Computed values

| compound | space group | system | theory | remark | largest shift of a host atom [Å] |
|---|---|---|---|---|---|
| trigonal Pt5S3Se6Te | P3m1 | neutral interstitial sulfur, supercell of 45 atoms | r2SCAN+D3(BJ) | - | 0.716 |
| orthorhombic AlGa3P3Sb | Pmm2 | neutral interstitial phosphorus, supercell of 32 atoms | DFT-r2SCAN | - | 0.693 |
| tetragonal Bi3Pd12Zr | P4/mmm | neutral interstitial oxygen, supercell of 32 atoms | DFT-r2SCAN | - | 0.337 |
| β-CaB2H8 | P42/m | neutral interstitial hydrogen, supercell of 44 atoms | DFT-PBEsol | - | 1.561 |
| ScTi2Pt9 | P4/mmm | neutral H interstitial, 24-atom cell | DFT-r2SCAN | - | 0.061 |
| ScHf3Te8 | C2/m | neutral Sc interstitial, 24-atom cell | r2SCAN+D3(BJ) | - | 0.131 |
| tetragonal LaSrAs2O8 | I-4 | neutral interstitial strontium, supercell of 24 atoms | DFT-r2SCAN | - | 0.452 |
| tetragonal Ru2SrSiP | I4mm | neutral interstitial oxygen, supercell of 25 atoms | DFT-r2SCAN | - | 0.222 |
| monoclinic W4STe7 | Cm | neutral interstitial sulfur, supercell of 24 atoms | r2SCAN+rVV10 | - | 1.656 |
| rhombohedral Ag6TeO8 | R-3 | neutral interstitial silver, supercell of 30 atoms | DFT-r2SCAN | - | 1.369 |
| cubic Ti4As3 | I-43d | neutral interstitial titanium, supercell of 28 atoms | DFT-r2SCAN | - | 0.316 |
| SnSi6 | C2/m | neutral Si interstitial, 42-atom cell | DFT-r2SCAN | - | 1.380 |
| FeMn2S4 | Cm | neutral Fe interstitial, 28-atom cell | DFT-PBEsol | - | 1.944 |
| monoclinic MnCuNaSe2 | Cm | neutral interstitial selenium, supercell of 30 atoms | DFT-PBEsol | - | 0.307 |
| tetragonal Cu2AsO4 | I41/amd | neutral interstitial oxygen, supercell of 28 atoms | DFT-r2SCAN | - | 0.738 |
| monoclinic Hg5Cd3Te8 | Cm | neutral interstitial hydrogen, supercell of 32 atoms | DFT-r2SCAN | - | 0.796 |
| hexagonal Sc3O | P6322 | neutral interstitial carbon, supercell of 24 atoms | DFT-r2SCAN | - | 0.073 |
| Sc2Hf2N3 | P-1 | neutral C interstitial, 28-atom cell | DFT-r2SCAN | - | 0.093 |
| hexagonal GaTi3Zr3Sb2 | P-62m | neutral interstitial antimony, supercell of 27 atoms | DFT-r2SCAN | - | 1.553 |
| tetragonal PdFe3Ti4 | P4/mmm | neutral titanium on the iron site (site 2 of 3), supercell of 32 atoms | DFT-r2SCAN | doubtful | 0.077 |
| hP16-WB3 | P63/mmc | neutral W interstitial, 48-atom cell | DFT-r2SCAN | - | 0.088 |
| trigonal MoNb2ZrN4 | P3m1 | neutral interstitial nitrogen, supercell of 32 atoms | DFT-r2SCAN | - | 0.650 |
| tetragonal Sn4Zn3AgBa2 | P-4m2 | neutral interstitial tin, supercell of 30 atoms | DFT-r2SCAN | - | 3.003 |
| ZrIr7 | Fm-3m | neutral H interstitial, 32-atom cell | DFT-r2SCAN | - | 0.032 |
| Y4Ga3Al | Pmm2 | neutral Y-on-Ga antisite (site 3 of 3), 32-atom cell | DFT-r2SCAN | - | 0.212 |
| MgY5Sc4 | P4/mmm | neutral Mg interstitial, 40-atom cell | DFT-PBEsol | - | 2.444 |
| monoclinic VBa2PO7 | Cm | neutral interstitial oxygen, supercell of 33 atoms | DFT-HSE06 | - | 0.803 |
| monoclinic Ga2In2S3Se3 | Cm | neutral interstitial gallium, supercell of 30 atoms | r2SCAN+D3(BJ) | - | 0.335 |
| Ru4Ir | R-3m | neutral N interstitial, 35-atom cell | DFT-r2SCAN | - | 0.132 |
| trigonal In6Cu3Co | P3m1 | neutral interstitial cobalt, supercell of 30 atoms | DFT-r2SCAN | - | 0.167 |
| CdHg4SSe4 | Imm2 | neutral S interstitial, 30-atom cell | DFT-r2SCAN | - | 1.140 |
| monoclinic Al2GaPSb2 | Cm | neutral interstitial antimony, supercell of 30 atoms | DFT-r2SCAN | - | 1.478 |